Computed values

Within HSE06 ΔSCF on r2SCAN+rVV10 geometries, a surface Zr atom (bonded to 7 O, and to O of the adsorbate; 1.5 Å below the adsorbate-free surface's top heavy atom) beside reacted tBuCOOH (split into C5H9O2 (on Zr) and H (on O)) on hydroxylated m-ZrO2(-111) at a bridging OH coverage of 4.5 nm⁻² (coverage 0.75 per nm²) (remark: its lab check passed, but had no case like this; its calibration, in a metal, may not carry over; other products may be lower; less sure for a transition metal in a compound) is found to have a binding energy Eb of the zirconium 3d5/2 level with respect to the vacuum level of the surface without adsorbates (calibrated to one measured line) of 186.72 eV.